* Mo (Im-3m), under uniaxial compression along [100], all other stress components relaxed: r2SCAN meta-GGA length of the most stretched Mo–Mo bond at 10% compressive strain 3.258 angstrom, length of the most stretched Mo–Mo bond at 10.5% compressive strain 3.267 angstrom, length of the most stretched Mo–Mo bond at 12% compressive strain 3.302 angstrom